First-principles data

| crystal | symmetry | system | method | result |
|---|---|---|---|---|
| Er5S7 | C2/m | (001) surface | r²SCAN | r2SCAN-calculated energy of nondissociative adsorption of H2 -0.19 eV |
| Mn3Pd7(201) surface | C2/m, No. 12 | - | r²SCAN | surface energy σ 1.74 J/m² |